CaCu5-type SrCu5 in P6/mmm by DFT (r2SCAN) => electrons per atom (filled shells, Cu 3d) 9.8, band centre from the Fermi level (filled shells, Cu 3d) -3.09 eV
potassium iridium chloride KIrCl6 in C2/c, #15 by r²SCAN+rVV10 => Neel temperature 79 K, mean field temperature 118 K, Curie Weiss temperature -102 K, magnon bandwidth 33 meV, fastest magnon speed 20 km/s, slowest magnon speed 9.8 km/s
gold bismuth arsenide Au2BiAs in R-3m, #166 by DFT (r2SCAN) => mean Bader basin volume (Au) 23.0 Å³, mean Bader basin volume (Bi) 24.3 Å³, mean Bader basin volume (As) 18.7 Å³
silver palladium selenide AgPdSe4 in P2/c, #13 by DFT (r2SCAN) => mean Bader basin volume (Ag) 19.5 Å³, mean Bader basin volume (Pd) 18.5 Å³, mean Bader basin volume (Se) 24.3 Å³
sodium cerium copper telluride Na2CeCu2Te4 in C2/m, #12 by r²SCAN+rVV10 => bulk modulus 30 GPa
KGa(SeO3)2 in Pnma by r²SCAN shifted to the HSE06 gap => onset of direct absorption at 1 per μm 5.31 eV, calculated onset above band gap 0.18 eV, onset of direct absorption at 10 per μm 5.82 eV, direct absorption at 589 nm 0.00 per μm, efficiency of an ideal solar cell 0.5 μm thick by direct absorption 0.0 %
Sr3Ir4In4 in I-43m by DFT (r2SCAN) => elastic constant (C11) 129 GPa, elastic constant (C12) 73.8 GPa, elastic constant (C44) 44.4 GPa
BaAuSi in P-6m2 by DFT (r2SCAN) => states at the Fermi level per eV per atom of its element (Ba 5d) 0.49, states at the Fermi level per eV per atom of its element (Au 5d) 0.19, states at the Fermi level per eV per atom of its element (Si 3p) 1.08
LuSeCl in Pmmn, #59 by r²SCAN+rVV10 shifted to the HSE06 gap => refractive index at 589 nm (along a) 2.28, refractive index at 589 nm (along b) 2.47, refractive index at 589 nm (along c) 2.16
Sr-Ag-Al compound Sr2Ag5Al5 in Amm2, #38 by DFT (r2SCAN) (remark: metallic, and in good metals electrons carry most of the heat) => bulk over shear modulus 1.82, longitudinal sound speed 4.48 km/s, transverse sound speed 2.52 km/s, mean sound speed 2.81 km/s, Debye temperature 302 K, minimum lattice thermal conductivity 0.69 W/(m K)
barium titanium tantalum oxide Ba2TiTaO6 in Immm, #71 by r²SCAN+U => nearest neighbours (Ta–O) 2.00 Å, nearest neighbours (Ti–O) 2.06 Å, nearest neighbours (Ba–O) 2.85 Å
Zr-Pd-Zn compound ZrPd8Zn2 in C2/m, #12 by DFT (r2SCAN) => volume 15.1 Å³ per atom